## Al4As3Ga2P3 (space group Pm, No. 6), arsenic-site sulfur (site 3 of 3), 1-in-6 replacement
r2SCAN results
lattice constant a: 6.810 Å
lattice constant b: 3.938 Å
lattice constant c: 9.577 Å
mean distance from the doped site to its 4 nearest neighbours: 2.452 Å
change in volume per atom: -0.839 %

## FHHgO (space group P212121, No. 19)
r2SCAN0 results
calculated widest gap near the Fermi level: 3.729 eV
calculated gap between filled and empty levels: 3.729 eV

## Ag2Br6Rh (space group P-31m, No. 162), neutral bromine-site vacancy, 27-atom host supercell, chemical potentials taken from the elemental phases
HSE06+D3(BJ) results
remark: doubtful: it includes the strain energy of another functional's geometry
formation energy: 1.1 eV

## Cu3PdSr4 (space group Pm, No. 6)
r2SCAN results
density of states within about 0.4 eV of the Fermi level: 0.542 states/eV per atom

## CaGa4O7 (space group C2/c, No. 15), gallium-site lead (site 2 of 2), 1-in-8 replacement
PBEsol results
substitution energy: 3.6 eV

## Co4Fe3MnNi8 (space group Pmm2, No. 25)
BLYP results
density of states within about 0.4 eV of the Fermi level: 0.913 states/eV per atom
spin polarisation near the Fermi level: -28.11 %
largest spin moment on one atom: 3.002 μB

## Cs3I5Mn (space group I4/mcm, No. 140), neutral iodine self-interstitial, calculated in a cell of 36 atoms
PBEsol results
remark: doubtful
calculated widest gap near the Fermi level: 0.858 eV

## GaNbO4(010) slab (space group P2/c, No. 13), film thickness 11.1 Å
HISS+SOC results
calculated smallest direct gap: 5.196 eV

## MoTa3W(010) slab (space group C2/m, No. 12), film thickness 6.8 Å
r2SCAN results
density of states within about 0.2 eV of the Fermi level: 0.891 states/eV per atom

## Pd3Tl2Se2 (space group R-3m), Te substituting for Se, 1 in 8
HSE06 results
density of states within about 0.4 eV of the Fermi level: 0.403 states/eV per atom

## Mg3HgSe4 (space group P-43m), S substituting for Se, 1 in 16
HSE06 results
remark: doubtful: it includes the strain energy of another functional's geometry
substitution energy: -0.2 eV

## As3GaIn3P (space group Cm, No. 8)
r2SCAN results
calculated band gap: 0.3 eV